Simulation summary

gaseous BCl2(NSi2H6)⁻, doublet, anion of: dichloro(disilylamino)borane by ωB97X-D3(BJ) (remark: the ion is at best metastable) => highest Hirshfeld spin population on one Cl atom 0.11, Hirshfeld spin population on the disilylamido ligand 0.23
gaseous GeCl3(OSiH3)⁺, doublet, cation of: trichloro(siloxy)germane by ωB97X-D3(BJ) (remark: the ion is at best metastable) => highest Hirshfeld spin population on one Cl atom 0.36, Hirshfeld spin population on the siloxo ligand 0.61
gaseous GeCl3(OiPr)⁺, doublet, cation of: trichloro(isopropoxy)germane by ωB97X-D3(BJ) (remark: the ion is at best metastable) => highest Hirshfeld spin population on one Cl atom 0.01, Hirshfeld spin population on the isopropoxo ligand 0.97
gaseous TaCl4(NHMe)⁻, doublet, anion of: tetrachloro(methylamido)tantalum by ωB97X-D3(BJ) => highest Hirshfeld spin population on one Cl atom 0.07, Hirshfeld spin population on the methylamido ligand 0.06
gaseous MoCl3(NEt2), name: trichloro(diethylamido)molybdenum by ωB97X-D3(BJ) => highest Hirshfeld spin population on one Cl atom 0.17, Hirshfeld spin population on the diethylamido ligand 0.05
gaseous BCl3(NH3)⁺, doublet, cation of: amminetrichloroboron by ωB97X-D3(BJ) => highest Hirshfeld spin population on one Cl atom 0.49, Hirshfeld spin population on the ammine ligand 0.00
gaseous AlCl3(PH3)⁻, doublet, anion of: trichloro(phosphine)aluminium by ωB97X-D3(BJ) => highest Hirshfeld spin population on one Cl atom 0.05, Hirshfeld spin population on the phosphine ligand 0.68
gaseous YCl3(NHMe2)⁻, doublet, anion of: trichloro(dimethylamine)yttrium by ωB97X-D3(BJ) => highest Hirshfeld spin population on one Cl atom 0.02, Hirshfeld spin population on the dimethylamine ligand 0.12
gaseous GeCl3I⁻, doublet, anion of: trichloroiodogermane by ωB97X-D3(BJ) => highest Hirshfeld spin population on one Cl atom 0.17, Hirshfeld spin population on the I atom 0.39
gaseous MoCl5(AsH3), name: (arsine)pentachloromolybdenum by ωB97X-D3(BJ) => highest Hirshfeld spin population on one Cl atom 0.05, Hirshfeld spin population on the arsine ligand -0.01
gaseous NbCl4(NCO)⁺, doublet, cation of: tetrachloro(isocyanato)niobium by ωB97X-D3(BJ) => highest Hirshfeld spin population on one Cl atom 0.50, Hirshfeld spin population on the isocyanato ligand 0.00
gaseous TaCl4(OH)⁺, doublet, cation of: tetrachloro(hydroxo)tantalum by ωB97X-D3(BJ) => highest Hirshfeld spin population on one Cl atom 0.55, Hirshfeld spin population on the hydroxo ligand 0.00
gaseous TiCl4(NCMe)⁺, doublet, cation of: (acetonitrile)tetrachlorotitanium by ωB97X-D3(BJ) => highest Hirshfeld spin population on one Cl atom 0.50, Hirshfeld spin population on the acetonitrile ligand 0.00
gaseous SiCl3(SH)⁻, doublet, anion of: trichloro(sulfanyl)silane by ωB97X-D3(BJ) => highest Hirshfeld spin population on one Cl atom 0.18, Hirshfeld spin population on the sulfanyl ligand 0.05
gaseous HfCl4(thf)⁺, doublet, cation of: tetrachloro(tetrahydrofuran)hafnium by ωB97X-D3(BJ) => highest Hirshfeld spin population on one Cl atom 0.54, Hirshfeld spin population on the tetrahydrofuran ligand 0.00